DFT results

murdochite-type Mg6MnO8
functional: GGA-PBEsol
lattice parameter a: 8.374 Å
density: 3.719 g/cm3
average distance from each atom to its closest neighbor: 2.008 Å
measured: a = 8.38 Å (ordered defect NaCl superlattice, cubic)

Sr2AgAuO4 (C2/m, monoclinic)
functional: SevenNet-l3i5 (machine-learned potential)
lowest ω_opt(Γ) (< 0 if imaginary): 66.44 cm^-1

UNi5 (F-43m), +2% biaxial strain in the (001) plane
functional: GGA-PBEsol
total energy per atom referenced to zero strain: 8.410 meV/atom
⟨σ∥⟩ (tension positive): 5.336 GPa

Ru5Ir (Cmmm, orthorhombic)
functional: WC
mean density of states in a window of roughly ±0.2 eV centred on EF: 0.979 states/eV per atom

CsY2H7 (Cmmm)
functional: SevenNet-l3i5 (machine-learned potential)
bulk modulus B: 31 GPa

Ti6ZnSn (P4/mmm), -3% uniaxial strain along [001], other dimensions held
functional: MACE-MPA-0 (machine-learned potential)
total energy per atom referenced to zero strain: 5.974 meV/atom
uniaxial stress (tension positive): -3.814 GPa

Ba5Bi2OSe (P4/mmm, tetragonal), on the lattice of Ba5Bi2OTe
functional: r²SCAN
bulk modulus B: 30 GPa

SrAu2Ga2 (Fddd, orthorhombic)
functional: optB88-vdW
mean density of states in a window of roughly ±0.2 eV centred on EF: 0.486 states/eV per atom